Calculated properties

According to DFT-LDA, tetragonal Ru8N5 [No. 123] (constrained to the Ta8N5 lattice) has an electronic density of states near the Fermi level (within about 0.4 eV) of 1.414 states/eV per atom and a largest on-site spin moment of 0.000 μ_B.